DFT results

Within r2SCAN, without spin-orbit coupling, over all directions, Ag<sub>2</sub>Al<sub>6</sub>AsP<sub>3</sub>S<sub>4</sub> [#6] is found to have an electron effective mass m* of 0.47 m_e.